First-principles data

Task: estimate the r2SCAN on r2SCAN+rVV10 geometries result for a slab model of the monoclinic ZrO$_2$ ($\bar{1}$01) surface (P21/c, free-standing, 8 cation layers) (clean surface, 2×1 supercell) (remark: not checked against measurements).
Answer: surface energy γ (mean of both faces) 1.47 J/m2, total energy relative to the bulk m-phase (P21/c) 404.3 meV per cation and magnitude of the vacuum-level step across the film 0.00 eV

Task: estimate the LDA on r2SCAN+rVV10 geometries result for an isolated slab with 4 metal-atom layers built from bulk ferroelectric Pca21 HfO$_2$ in the (010) orientation (bulk P along [001], H$_2$O surface density of 2 per 26 Å² on each of the two faces) (remark: the same calculation in r2SCAN+rVV10 missed its lab check).
Answer: surface energy γ (mean of both faces, relative to the crystal and free H2O at 0 K) -0.50 J/m2 and integral adsorption energy per H$_2$O, starting from the uncovered film (negative for exothermic uptake) -2.148 eV

Task: estimate the r2SCAN+rVV10 result for an isolated slab with 6 metal-atom layers built from bulk ferroelectric Pca21 Hf$_{0.5}$Zr$_{0.5}$O$_2$ in the (010) orientation (spontaneous polarization along c, Hf/Zr/Hf/Zr plane sequence, top and bottom surfaces each with 3 H$_2$O added per 27 Å²) (remark: this method missed its lab check).
Answer: surface energy γ (mean of both faces, relative to the crystal and free H2O at 0 K) -0.47 J/m2 and integral adsorption energy per H$_2$O, starting from the uncovered film (negative for exothermic uptake) -1.478 eV